When B at the Zn position in MgZnSe2 in No. 115 (an ordered alloy) is calculated with r²SCAN+rVV10, the shortest B–Se bond length, q = -1 is 2.18 Å and the displacement of B from the lattice site in charge state -1 is 1.52 Å.
When an interstitial B atom in orthorhombic Sb2Se3 in No. 62 is calculated with r²SCAN+rVV10, the shortest B–Se bond length, q = +3 is 2.05 Å, the shortest B–Se bond length, q = +1 is 2.04 Å and the shortest B–Se bond length, q = -1 is 2.05 Å.